* In5AsSb4 (space group I-4, tetragonal): PBEsol bulk modulus K 45 GPa
* Zn4Cd2S5Se (space group Cm, monoclinic), neutral lithium interstitial defect (Li_i), 36-atom supercell, elemental reference states: MACE-MPA-0 (machine-learned potential) defect formation energy -1.02 eV
* Co3Ta (space group I4/mmm, tetragonal): PBEsol magnetic moment 0.50 μB per atom
* ScHfCu (space group I4mm), (110) surface, 8.9 Å film: r2SCAN E_vac − EF 3.38 eV
* Ga8PAs7 (space group I-42m, tetragonal), tin substituting for gallium (Sn_Ga) (next to 3 As and 1 P), 1 in every 16 substituted: HSE06 theoretical largest eigenvalue gap in the neighborhood of the Fermi level 1.099 eV, theoretical energy gap between occupied and unoccupied states 0.000 eV
* beta-rubidium silanide: r2SCAN directionally averaged hole effective mass (harmonic mean) 1.071 m_e
* W4Mo3 (space group C2/m), (001) surface, 15.6 Å film: PBEsol E_vac − EF 4.15 eV
* chalcopyrite ZnGeP2 (space group I-42d), Te substituting for Ge, 1 in 8: LDA (remark: doubtful: it includes the strain energy of another functional's geometry) substitution energy 2.63 eV
* Ag8Sc2CaSr3Ge6 (space group Fmm2, orthorhombic): PET-MAD-S 1.6 (machine-learned potential) VRH shear modulus G 25.68 GPa, Young's modulus E in the Hill approximation 68.01 GPa, ω_max(Γ) of the simulation cell 213.5 cm⁻¹, mixing enthalpy with respect to P-4m2 Ca2ScAg4Ge3 and P-4m2 Sr2ScAg4Ge3 2.245 meV/atom, Poisson's ratio (Voigt–Reuss–Hill average) 0.324, longitudinal wave speed cL in a polycrystal 3.937 km s⁻¹
* Ca3Ba3As2P4 (space group P-62m, hexagonal), neutral missing barium atom (v_Ba), 36-atom supercell, elemental reference states: r2SCAN defect formation energy 4.40 eV
* AlAg2 (space group C2/c, monoclinic): r2SCAN+SOC (remark: doubtful: it includes the strain energy of another functional's geometry) ΔHf -0.05 eV atom⁻¹
* Ga3In2AsSb4 (space group Imm2, orthorhombic), neutral gallium-on-indium antisite defect (Ga_In) (next to 2 As and 2 Sb), 30-atom supercell, elemental reference states: PBEsol defect formation energy -0.11 eV
* Al3CuAu2Hf3(10-10) (space group P-62m, hexagonal), slab thickness = 17.5 Å: r2SCAN+SOC theoretical electronic band gap 0.00 eV
* PtSrH4 (space group Immm, orthorhombic): r2SCAN theoretical electronic band gap 2.02 eV
* TlHfSe2Cl (space group P21/m): PBEsol ΔHf -1.19 eV atom⁻¹
* In3Ir2TiZr2(010) (space group Amm2, orthorhombic), slab thickness = 19.3 Å: r2SCAN DOS within ~0.2 eV of EF 0.517 states/eV per atom